Calculated properties

interstitial Cl in non-crystalline Ga2O3, at a site where it rests at charge -1 as a chloride ion, with Cl bonded to Ga at 2.33 Å, Fermi level at the conduction band minimum, against ½Cl2; HISS (remark: a learned potential made the glass; not checked against measurements; one site in one model; includes a lasting rearrangement of the glass); E_f (q = -1) -2.42 eV
SiH2CH3 adsorbed on Si-terminated MnP-structured RhSi(011) (b < a < c) precovered with 20.2 Rh nm⁻², 1.58 nm² cell; RPBE//rev-vdW-DF2 (remark: the same calculation in rev-vdW-DF2 missed its lab check on clean surfaces); E_form (ref. CH4(g), SiH4(g), H2(g)) -1.74 eV; change in E_ads with respect to the pristine surface (positive = less strongly bound) -1.50 eV
I-precovered (5.9 atoms/nm²), Si-terminated C54-TiSi2(111) with adsorbed SiH3SiH2SiH2, 1.36 nm² cell; RPBE//rev-vdW-DF2 (remark: the same calculation in rev-vdW-DF2 missed its lab check on clean surfaces; the surface itself rearranges; an adsorbed state may be short-lived; the layer has a lower arrangement that the search missed); formation energy with SiH4(g) and H2(g) as reference states 0.99 eV; change in E_ads with respect to the pristine surface (positive = less strongly bound) 0.57 eV
CH2C(C)CH on the Al/Ru-terminated (110) surface of RuAl; RPBE//rev-vdW-DF2 (remark: the same calculation in rev-vdW-DF2 missed its lab check); formation energy with CH4(g) and H2(g) as reference states 5.95 eV
H adatom on Si-terminated IrSi(011) (axes b < a < c) at an Cl precoverage of 8.9 nm⁻², 1.57 nm² cell; RPBE//rev-vdW-DF2 (remark: the same calculation in rev-vdW-DF2 missed its lab check on clean surfaces); E_f [reference species: H2(g)] -0.35 eV; change in E_ads with respect to the pristine surface (positive = less strongly bound) -0.12 eV
self-trapped holes (a peroxide at charge +2) in amorphous InGaZnO4 of low density (5.53 g/cm³), on atoms within a few Å of an O site at the top of the valence band, originally bonded to Ga at 1.95 Å, Zn at 1.97 Å, Zn at 2.04 Å, Zn at 2.08 Å, Fermi level at the conduction band minimum, against the perfect film; HSE06 (relaxed in HSE06) (remark: a learned potential made the glass; not checked against measurements, and a related check on crystals missed; one site in one model; includes a lasting rearrangement of the glass; a lower form of another sort isn't counted); E_f (q = +1) 2.17 eV
self-trapped holes (a peroxide at charge +2) in amorphous Ga-Zn oxide (Ga:Zn = 1:5), on atoms within a few Å of an O site at the top of the valence band, originally bonded to Zn at 1.90 Å, Zn at 1.98 Å, Zn at 1.98 Å, Zn at 2.01 Å, Fermi level at the conduction band minimum, against the perfect film; HSE06 (relaxed in HSE06) (remark: a learned potential made the glass; not checked against measurements, and a related check on crystals missed; one site in one model); E_f (q = +2) 3.44 eV
interstitial F in amorphous In-Ga-Zn oxide (In:Ga:Zn = 1:3:2), mean over 5 sites with 1 Ga + 1 Zn around the defect's anion, Fermi level at the conduction band minimum, against ½F2; hybrid DFT (HSE06) (remark: a learned potential made the glass; not checked against measurements); E_f (q = -1) -3.46 eV
Si on Ga's site near the interface of amorphous HfO2 on amorphous InGa3Zn2O8, 0.6 Å into the amorphous InGa3Zn2O8 from interface 2, at a site bonded to 4 O, Fermi level at the VBM of amorphous InGa3Zn2O8, against Si and α-Ga; hybrid DFT (HSE06) (remark: one site in one model; a hybrid's energy for a metal is a doubtful reference; not checked against measurements); E_f (q = +1) -4.94 eV
CH2CH2I adsorbed on CH2CHCHCH2-precovered Mo(110) with 1.8 CH2CHCHCH2 per nm², 1.12 nm² cell; optB88-vdW//rev-vdW-DF2 (remark: the same calculation in rev-vdW-DF2 missed its lab check on clean surfaces; an adsorbed state may be short-lived; the layer has a lower arrangement that the search missed); E_form (ref. CH4(g), HI(g), H2(g)) 0.31 eV
interstitial O near the interface of Al2O3 on cation-terminated In0.5Ga0.5As(001), 0.7 Å into the In0.5Ga0.5As from interface 2, the lower cation-terminated (001) face of In0.5Ga0.5As against Al2O3, bonded to 1 Al + 1 Ga + 1 In at charge 0, bonded to 1 Al + 1 Ga at charge -2, Fermi level at the VBM of In0.5Ga0.5As, against O2 molecules; hybrid DFT (HSE06) (remark: one site in one model; the defect moves or rebonds away from this site; not checked against measurements); E_f (q = 0) -1.25 eV; E_f (q = -1) 0.00 eV
cyclo[C(CH)CCCHCH(O)]* on Ir(100); RPBE//rev-vdW-DF2 (remark: the same calculation in rev-vdW-DF2 missed its lab check); E_form (ref. CH4(g), H2O(g), H2(g)) 9.86 eV